First-principles data

DFT-LDA predicts that a neutral In-on-As antisite defect (next to 1 Al and 3 In) in ordered In0.75Al0.25P0.5As0.5 [R3m] (32-atom cell, from the pure elements) (remark: doubtful: it includes the strain energy of another functional's geometry) has a defect formation energy of 1.88 eV.
PBE0@PBE predicts that ordered CdSe0.5Te0.5 [P3m1] has a calculated E_g^dir of 1.544 eV.
GGA-PBE gives Pd3Zn [P63/mmc] a cell length a of 5.546 Å, a lattice parameter c of 4.502 Å, a calculated density of 10.65 g/cm3, a mean nearest-neighbour distance of 2.749 Å and a minimum atomic pair distance r_min of 2.748 Å.
GGA-PBEsol gives an ordered NbAs0.5P0.5(010) slab [Imm2] (8.5 Å film) an E_surf of 2.79 J/m².
PW91 gives Zr2InN3 [Immm] (remark: doubtful: it includes the strain energy of another functional's geometry) a mixing energy relative to ZrN and InN in the Fm-3m structure of 168.5 meV atom⁻¹.
GGA-PBE predicts that ordered PtGe0.5Si0.5 [Pmn21] has a cell length a of 3.661 Å, a b of 5.797 Å, a lattice parameter c of 6.053 Å, a calculated density of 12.69 g/cm3, a mean nearest-neighbour distance of 2.478 Å and a minimum atomic pair distance r_min of 2.436 Å.
HSE predicts that N substituting for O (4-fold site) in KNaTa2O6 [P4/mmm] (1 in 24) (remark: doubtful) has a calculated largest energy gap near the Fermi level of 1.995 eV.
GGA-PBE gives the (110) surface of ZrPtSi [F-43m] (10.8 Å film) an IP of 3.86 eV.